Within HSE06 ΔSCF on r²SCAN geometries, C on O's site next to Si on Hf's site in monoclinic HfO2 (P21/c) (charge +2, on the O site with 3 Hf at 2.04 to 2.14 Å, atom: Hf with 6 O at 2.04 to 2.27 Å and 1 C at 2.41 Å, 2.2 Å from the defect) (remark: such values missed their lab check, which had only other elements; the frozen core may make Hf's shifts 10 to 20% too large) is found to have a Hf 4f core-level shift relative to the perfect crystal of 0.06 eV. Within HSE06 ΔSCF, a Hf atom (bonded to 6 O at 1.95 to 2.39 Å and 1 H at 1.97 Å; bonded to the added H; 1.4 Å into the orthorhombic Hf0.5Zr0.5O2 from the interface) at interstitial H (charge -1; 1.1 Å into the orthorhombic Hf0.5Zr0.5O2 from the interface) in a stack of orthorhombic Hf0.5Zr0.5O2(100)/amorphous SiO2 stack (remark: atoms' shifts narrowly missed their lab check; one small model of the interface; the alloy is an ordered stand-in; the frozen core made Hf's shifts 21% too large in test molecules) is found to have a core-level Hf 4f binding-energy shift (relative to the mean line inside the orthorhombic Hf0.5Zr0.5O2 without the defect) of -0.49 eV. Within LAK ΔSCF on r²SCAN geometries, a Hf atom (bonded to 6 O at 2.00 to 2.31 Å and 1 F at 2.08 Å; bonded to the added F; 3.2 Å into the amorphous HfO2 from the electrode's outer plane) at interstitial F (2.5 Å into the amorphous HfO2 from the electrode's outer plane) in a stack of amorphous HfO2 sandwiched between TiN(001) electrodes with 5.2 additional O atoms/nm² (remark: atoms' shifts narrowly missed their lab check; one small model of the interface; the stack has a lower, rebuilt form; includes a wider rearrangement of the stack; atoms move off their sites; the frozen core made Hf's shifts 21% too large in test molecules) is found to have a change in the same atom's Hf 4f binding energy on introducing the defect of 0.02 eV. Within HSE06 ΔSCF on r²SCAN geometries, Sr substituting for Hf (SrHf) in ordered Hf0.5Zr0.5O2 (Pc) (polar orthorhombic phase, Hf and Zr in alternate (001) planes, charge -2, atom: Hf with 7 O at 1.96 to 2.28 Å, 3.8 Å from the defect) (remark: such values missed their lab check, which had only other elements; the frozen core may make Hf's shifts 10 to 20% too large) is found to have a Hf 4f core-level shift relative to the perfect crystal of -0.45 eV.